Simulation summary

Calculations on the gas-phase dissociative ionization e⁻ + MgCp(SH) → MgCp + SH⁺ + 2 e⁻ with ωB97M-V//ωB97X-D3(BJ) (remark: not checked against measurements) yield a thermochemical threshold energy at 0 K of 14.12 eV.

Calculations on the gas-phase dissociative ionization e⁻ + SiF3(NMe2) → SiF3 + NMe2⁺ + 2 e⁻ with CCSD(T)//ωB97X-D3(BJ) (remark: not checked against measurements; a ground state's spin is unsure; the ion is taken intact, though it has a lower isomer) yield a thermochemical threshold energy at 0 K of 13.54 eV.

Calculations on the gas-phase ion-pair formation e⁻ + GaMe(nBu) → Ga(nBu)⁺ + CH3⁻ + e⁻ with CCSD(T)//ωB97X-D3(BJ) (remark: not checked against measurements) yield a thermochemical threshold energy at 0 K of 8.67 eV.

Calculations on the gas-phase ion-pair formation e⁻ + Zr(OiPr) → Zr⁺ + OiPr⁻ + e⁻ with r²SCAN-D4//ωB97X-D3(BJ) (remark: not checked against measurements; an atom's spin-orbit lowering may be too small) yield a thermochemical threshold energy at 0 K of 9.49 eV.